compound  symmetry  system  method  remark  result
KNa2LiO2  I4mm  -  GGA-PBEsol  -  hole effective mass m$_{h}$* harmonically averaged over directions 2.528 mₑ
Ba2ZrTiO6  Fm-3m  +2% uniaxial strain along [001]  LDA  doubtful  hole effective mass m$_{h}$* harmonically averaged over directions 1.193 mₑ
Na$_{4}$SnO$_{3}$  Cc  under biaxial strain of -2.4% in the (100) plane, other dimensions fixed  GLLB-SC  -  hole effective mass m$_{h}$* harmonically averaged over directions 2.138 mₑ
BaCaF4  R-3m  -0.75% biaxial strain in the (11-20) plane  PBE+D3  doubtful  hole effective mass m$_{h}$* harmonically averaged over directions 3.506 mₑ
Ga$_{6}$AlN$_{7}$  C2/m  -  LDA  doubtful  hole effective mass m$_{h}$* harmonically averaged over directions 0.709 mₑ
WMo$_{3}$S$_{5}$Se$_{3}$  Cm  (100) in-plane biaxial strain of +2.4%  PBE+D3(BJ)  -  hole effective mass m$_{h}$* harmonically averaged over directions 0.674 mₑ; energy difference ΔE with respect to the unstrained lattice 16.24 meV atom⁻¹; average of the two in-plane principal stresses (tension taken as positive) 5.734 GPa
Pb$_{4}$ZnS$_{2}$Te$_{3}$  Cm  -  GGA-PBE  -  hole effective mass m$_{h}$* harmonically averaged over directions 0.855 mₑ
SbAlO$_{3}$  P4mm  -  LDA  -  hole effective mass m$_{h}$* harmonically averaged over directions 0.415 mₑ
Ba$_{3}$HfTi$_{2}$O$_{9}$  P4/mmm  under an applied pressure of 15 GPa  GLLB-SC  doubtful  hole effective mass m$_{h}$* harmonically averaged over directions 0.743 mₑ
YLuGa$_{2}$O$_{6}$  I$\bar{4}$2m  -  GGA-PBE  doubtful  hole effective mass m$_{h}$* harmonically averaged over directions 1.862 mₑ
Ga$_{2}$AlPAs$_{2}$  Cm  -  vdW-DF-cx  -  hole effective mass m$_{h}$* harmonically averaged over directions 0.182 mₑ
La$_{2}$Si$_{3}$N$_{4}$O$_{3}$  P$\bar{4}$2$_{1}$m  -  r²SCAN  -  hole effective mass m$_{h}$* harmonically averaged over directions 1.382 mₑ; arithmetic mean of the Voigt and Reuss shear moduli 89.26 GPa; Hill Young's modulus E$_{H}$ 226.5 GPa; elastic stiffness c11 297.5 GPa; elastic stiffness c12 121.4 GPa